| compound | symmetry | system | theory | remark | result |
|---|---|---|---|---|---|
| α-quartz SiO2 | P3_221 | complex formed by silicon-site germanium and potassium in an interstitial position, charge state 0, total spin 1/2, approximate point group C1 | HSE06 | this charge is never the stable one | net spin on all the Ge atoms 0.50 electrons; net spin on all the K atoms 0.00 electrons; net spin on all the O atoms 0.48 electrons; net spin on all the Si atoms 0.01 electrons |
| O vacancy with 2 N in place of 2 O beside it near the interface of Al2O3 on Al0.25Ga0.75N(0001) | - | a-Al2O3/Al0.25Ga0.75N(0001) Ga-face, interface 1, 0.8 Å into the a-Al2O3 | HSE06 | one site in one model; shallow levels aren't counted | stable charge with the Fermi level at the VBM of Al0.25Ga0.75N 4 e; stable charge with the Fermi level at the CBM of Al0.25Ga0.75N -2 e |
| interstitial O near the interface of Al2O3 on Ga-terminated GaAs(001) | - | 0.7 Å into the GaAs from interface 2, the lower cation-terminated (001) face of GaAs against Al2O3, bonded to 4 Al at charge 0, bonded to 2 Al at charge -2 | HSE06 | one site in one model; its depth differs with its charge | net spin moment (charge state -2) 0.00 μB; length of the O atom's shortest bond, to Al (charge state -2) 1.732 Å; intrinsic atomic orbital (IAO) charge of the O atom (charge state -2) -0.95 e |
| interstitial Cu at the Σ3 (111)[1-10] symmetric tilt grain boundary in rock-salt TiN | - | ground-state solute position, one solute per 0.70 nm² of boundary | r²SCAN | - | shortest Cu-N distance from the solute 1.91 Å; shortest Cu-Ti distance from the solute 2.20 Å; Bader charge of the Cu solute 0.48 e; Voronoi volume of the Cu solute 7.5 Å³ |
| otherwise clean Si(001)-2×1 | - | band of the bend of SiH bonded to two Ge and Si (the lower in wavenumber of 2 such; one mode per cell) at the reacting site after the step SiH2* → SiH* + H* (bridging neighbouring atoms of two dimers in one row (Ge and Ge)), 2.4 nm² cell | r2SCAN+rVV10 | the product may have lower forms | harmonic wavenumber 474 cm-1; harmonic wavenumber with D in place of H 342 cm-1 |
| a-HfO2 (6.7 F/nm²) | - | surface Hf atom (bonded to 3 O and 3 F, and to F of the adsorbate; 2.7 Å below the adsorbate-free surface's top heavy atom) beside intact adsorbed HF, coverage 0.84 × 10¹⁴ cm⁻² | HSE06 ΔSCF on r2SCAN+rVV10 geometries | its lab check passed, but had no case like this; one small patch, and a learned potential made the glass; the surface is metastable, as it has a lower form; its calibration, in a metal, may not carry over; at best metastable, as a reacted form is lower; a bond of the surface opens; less sure for a transition metal in a compound | core-level Hf 4f7/2 binding energy (from the vacuum level of the adsorbate-free surface, calibrated to one measured line) 22.74 eV |
| amorphous In-Ga-Zn oxide (In:Ga:Zn = 1:4:1) | - | O atom (bonded to 1 In, 1 Ga and 1 Zn at 1.81 to 2.12 Å), defect-free, quenched sample 7 | HSE06 on r2SCAN geometries | such values missed their lab check; a learned potential made the glass | quadrupole coupling C_Q of ¹⁷O 4.85 MHz |
| initially bare Cu2O(111) surface at HBr coverage of 0.8 nm⁻² | - | removal of one surface atom as CuBr(g), 1.24 nm² surface cell | HSE06//r2SCAN+rVV10 | not checked against measurements; a rebuilt layer, which a real surface needn't reach; an upper bound | removal energy (at the easiest site found, with any ligands taken from the surface) 2.95 eV |
| entrance-channel complex of the protolysis ScBr3(g) + HN(CH3)2(g) → Sc(N(CH3)2)Br2(g) + HBr(g) | - | spin-zero state | PW6B95-D3(BJ)//ωB97X-D3(BJ) | not checked against measurements | enthalpy at 298 K relative to the separated reactants -171.9 kJ/mol |
| reaction Ru(chd)(CO)2* → Ru(CO)2* + chd* on Al/Ru-terminated RuAl(110) | - | chd: 1,3-cyclohexadiene | harmonic transition-state theory on RPBE//rev-vdW-DF2 | DFT didn't follow the whole path | log10 of the forward rate constant in s⁻¹ (200 °C) 1.1; log10 of the forward rate constant in s⁻¹ (300 °C) 3.3; log10 of the forward rate constant in s⁻¹ (400 °C) 4.8; log10 of the backward rate constant in s⁻¹ (300 °C, per site at unit coverages) 6.4 |
| Si3≡C• center with its central C replaced by Al near the polar-face 4H-SiC/SiO2 interface | - | at a depth of 0.9 Å in 4H-SiC, measured from interface 2 between its C face (000-1) and SiO2 | r²SCAN | one site in one model; one charge is only metastable; its depth differs with its charge; the same calculation in HSE06 missed its lab check | transition level above valence band of 4H-SiC (-1/-2) 3.04 eV |
| Al(Me-amd)(CH3)2 adsorbed on Ru(0001) | - | Me-amd: N,N'-dimethylacetamidinate | detailed balance with unit sticking on optB88-vdW//rev-vdW-DF2 | the same calculation in rev-vdW-DF2 missed its lab check on binding energies; a bond is so stretched that an adsorbate may be little more than its pieces; some starts fell apart, so it may be short-lived | log10 of the desorption rate constant in s⁻¹ (300 °C) -0.1 |